Calculated properties

Calculations on a substitutional In impurity at the Pd site (InPd) (next to 4 Al and 8 Pd) in AlPd₆Ta (P4/mmm) (1 out of 24) with rMS-RPBEl (remark: doubtful: it includes the strain energy of another functional's geometry) yield an energy of substitution of 1.01 eV.

With r²SCAN, we obtain for TiP₄ (C2/c) a calculated band-gap energy of 0.00 eV.

Calculations on Zn substituting for In in InPb2I5 (Fmmm) (1 in 4) with MN15 yield a calculated width of the largest electronic gap close to EF of 2.852 eV, a calculated highest occupied to lowest unoccupied eigenvalue gap of 2.852 eV, a total magnetic moment per cell of 1 Bohr magnetons and a largest local magnetic moment (spin contribution) of 0.379 Bohr magnetons.

With GGA-PBEsol, we obtain for the (001) surface plane of Bi₂Pd₄Sr (P4₂/mnm) (film thickness 10.9 Å) a work function of 3.94 eV.